Ge(111), with one H on each top Ge atom, etch step (*Ge)GeH2F → *GeH + GeHF(g) (GeHF leaving), 1.25 nm² cell; r²SCAN+rVV10 (remark: this method missed its lab check on barriers); activation barrier 1.62 eV; overall barrier (largest rise from any state to a later one, desorption included) 1.79 eV
Si(110), with one H on each top Si atom, etch step (*Si)(*SiH)2Si• + HBr(g) → (*Si)(*SiH)2SiBr + H(g) (the dangling bond taking Br from HBr), 1.25 nm² cell; rev-vdW-DF2//r²SCAN+rVV10 (remark: r2SCAN+rVV10 missed its lab check on barriers; a lower path may exist; no saddle was found; semilocal DFT tends to lower or remove radicals' barriers); activation barrier (from the adsorbed state) 0.72 eV
hydroxylated m-HfO<sub>2</sub>(-111) (2.3 terminal OH nm⁻², 2.3 bridging OH nm⁻²), reaction O-H* + SiMeCl3 → O-SiMeCl2* + HCl (first ligand exchange), 1.31 nm² surface cell; r²SCAN+rVV10 (remark: this method missed its lab check on barriers; a lower path may exist); activation barrier (from the start of the path) 0.60 eV; transition-state energy (relative to the separated reactants) -0.26 eV; reverse barrier (from an intermediate) 1.47 eV; overall barrier (largest rise from any state to a later one, desorption included) 0.79 eV
α-cristobalite SiO<sub>2</sub>(101) with 4.9 single Si-OH groups per nm², reaction O-Ni(acac)* + H2S → O-Ni(SH)* + Hacac (co-reactant's ligand exchange; following O-H* + Ni(acac)2 → O-Ni(acac)* + Hacac; the grafted Ni is bonded to one O and one OH of the surface), surface cell area 1.63 nm²; r²SCAN+rVV10 (remark: this method missed its lab check on barriers); activation barrier (from the adsorbed state) 0.43 eV; transition-state energy (relative to the separated reactants) -0.15 eV; reverse barrier (from the adsorbed products) 0.10 eV; overall barrier (largest rise from any state to a later one, desorption included) 1.42 eV
2×1-reconstructed Si(001) surface with its top layer of Ge, otherwise clean, reaction CH2* → CH* + H* (decomposition of an adsorbed fragment; the group's H moves to a surface Ge atom that is two bonds from its site) bridging the two atoms of one dimer (Ge and Ge), 2.36 nm² surface cell; HSE06-D3(BJ)//r²SCAN+rVV10 (remark: r2SCAN+rVV10 missed its lab check on barriers); activation barrier 2.84 eV; reverse barrier 1.49 eV
β-Si<sub>3</sub>N<sub>4</sub>(0001) terminated with 6.0 NH<sub>2</sub> and 6.0 NH groups per nm², reaction B-N-H* + BCl3 → B-N-BCl2* + HCl (next cycle's ligand exchange; following N-H* + BCl3 → N-BCl2* + HCl and then N-BCl2* + NH3 → N-BCl(NH2)* + HCl and then N-BCl(NH2)* + NH3 → N-B(NH2)2* + HCl; the grafted B is bonded to one NH of the surface), 1.50 nm² surface cell; r²SCAN+rVV10 (remark: this method missed its lab check on barriers); activation barrier (from the adsorbed state) 0.31 eV; transition-state energy (relative to the separated reactants) -1.26 eV; reverse barrier (from the adsorbed products) 0.26 eV; overall barrier (largest rise from any state to a later one, desorption included) 0.90 eV
hydroxylated α-Al2O3(0001), with 15.3 bridging OH per nm², reaction O-H* + LaCp3 → O-La(C5H5)2* + CpH (first ligand exchange), 1.37 nm² cell; RPBE//r²SCAN+rVV10 (remark: r2SCAN+rVV10 missed its lab check on barriers); activation barrier (from the adsorbed state) 1.32 eV; transition-state energy (relative to the separated reactants) 2.31 eV; reverse barrier (from the adsorbed products) 1.35 eV; overall barrier (largest rise from any state to a later one, desorption included) 2.31 eV